Computed values

r2SCAN+U and HSE06 gives Mn2CrSbO6 (P21/c) an electronic permittivity of 4.46, an ionic permittivity of 19.8, a refractive index of 2.11, a birefringence of 0.006, a reflectance below the gap of 0.128 and an electronic polarisability of 13.6 Å³ per formula unit. r2SCAN and PBEsol+U gives MnTiVSe2S2 (No. 8) an electronic permittivity of 17.6, an ionic permittivity of 9.33, a refractive index of 4.19, a birefringence of 1.238, a reflectance below the gap of 0.378 and an electronic polarisability of 27.2 Å³ per formula unit.